Formula; System; Method; Pairing energy for Al_Mg• + Li_Mg× → (Al_Mg–Li_Mg)• (positive means attraction) [eV]; Pairing energy for Al_Mg• + Li_Mg′ → (Al_Mg–Li_Mg)× (positive means attraction) [eV]
rock-salt magnesia; lithium–aluminum defect pair (Li_Mg–Al_Mg); PBE0; 0.12; 0.44